We ran GGA-PBE on Hf4NbTa5Si6 (P3, no. 143) (remark: doubtful: the average over energy may be far from the value at the Fermi level itself, and can even change the other way) and found that its average DOS within approximately ±0.4 eV of the Fermi level is 0.666 states/eV per atom.

We ran GGA-PBE on ordered Ta0.5Nb0.5B (Cc, no. 9) and found that its average DOS within approximately ±0.4 eV of the Fermi level is 0.218 states/eV per atom.

We ran revTPSS on Pt8Ge3Si5 (Pm) and found that its average DOS within approximately ±0.4 eV of the Fermi level is 0.275 states/eV per atom.

When Fe5Co6Pt2Cu (P4mm, no. 99) is calculated with GGA-PBEsol, the average DOS within approximately ±0.4 eV of the Fermi level is 0.786 states/eV per atom, the spin polarisation near the Fermi level is -55.93 % and the max. atomic spin moment m_s is 2.721 Bohr magnetons.